| crystal | space group | system | expt. | functional | remark | result |
|---|---|---|---|---|---|---|
| cubic MgRh2Ge | Fm-3m, No. 225 | - | - | r²SCAN | - | volumetric mass density 9.07 g cm⁻³; formation energy with respect to competing phases -5 meV/atom; cohesion energy 4.76 eV per atom; density of states at the Fermi level 0.27 per eV per atom |
| orthorhombic SrMgCd2 | Cmcm, No. 63 | - | - | PBE | - | ΔE_f -0.22 eV per atom |
| monoclinic Ti2NH | P21/m, No. 11 | - | - | PBEsol | - | ρ_el-ph (T = 300 K, lowest-resistivity direction) 15.27 micro-ohm cm; maximum-to-minimum directional resistivity ratio 1.28; ρ_ph(77 K) from Ziman's resistivity formula 1.01 micro-ohm cm; temperature coefficient of the phonon-limited resistivity at 300 K 0.466 % per K; electron mean free time in the Drude model at 300 K 28.2 fs; ħω_p (PBEsol) 3.12 eV |
| cubic MgS2 | Pa-3, No. 205 | temperature: 300, doping: 20 | - | scattering in proportion to the density of states in r²SCAN | - | Seebeck coefficient at 300 K and an electron concentration of 10²⁰ cm⁻³ with a scattering rate proportional to the density of states -211 uV/K; S (p = 10²⁰ cm⁻³, T = 300 K, τ⁻¹ ∝ DOS) 237 uV/K |
| rhombohedral RbClF2 | R-3m, No. 166 | - | - | r²SCAN+rVV10 | - | theoretical energy band gap 3.95 eV |
| NiAs-type MnSe | - | - | MnSe (NaCl type, Fm-3m): band gap = 2.5 eV | r²SCAN+rVV10 | - | theoretical energy band gap 1.05 eV |
| pyrochlore Dy2Ti2O7 | - | - | - | r²SCAN | without LO-TO splitting | highest phonon wavenumber at q = 0 (without LO–TO splitting) 786 cm-1 |
| rhombohedral CaThAs2 | R-3m, No. 166 | - | - | HSE06 | without LO-TO splitting | highest phonon wavenumber at q = 0 (without LO–TO splitting) 208 cm-1 |
| anatase (TiO2) | - | temperature: 300, grain: 20 | - | r²SCAN | - | LTC in the direction of easiest heat flow at 300 K from the phonon Boltzmann equation at the r2SCAN level 11.97 W m⁻¹ K⁻¹; r2SCAN-BTE orientationally averaged lattice thermal conductivity at 300 K in the isotopically pure limit 10.44 W m⁻¹ K⁻¹; relative weight of four-phonon processes in the scattering of heat-conducting phonons at 300 K (r2SCAN Boltzmann transport) 13 %; Λ_50 at 300 K (phonon BTE, r2SCAN) 24.8 nm |
| tetragonal Nd2Ge2O7 | P41212, No. 92 | temperature: 300 | - | Boltzmann equation in PET-OMat, on a structure that the potential relaxed and DFT didn't | - | direction-averaged lattice thermal conductivity at 300 K from the phonon BTE with a machine-learning interatomic potential 2.59 W m⁻¹ K⁻¹; phonon thermal conductivity in the direction of highest conductivity at 300 K from Boltzmann transport calculations with an ML potential 2.60 W m⁻¹ K⁻¹; MLIP-BTE phonon thermal conductivity at 300 K, minimised over all directions 2.58 W m⁻¹ K⁻¹; max-to-min anisotropy ratio of the phonon thermal conductivity at 300 K from BTE calculations with a machine-learned force field 1.01; κ_L,avg (300 K, isotopically pure, BTE, MLIP) 2.60 W m⁻¹ K⁻¹; MLIP-BTE average phonon linewidth normalized by frequency at 300 K 2.4 % |
| trigonal Na2Li16Sb | P-3m1, No. 164 | - | - | r²SCAN | - | theoretical energy band gap 0.00 eV |
| trigonal MgPtI6 | P-31m, No. 162 | - | - | r²SCAN+rVV10 | - | volume per atom 36.8 Å3/atom |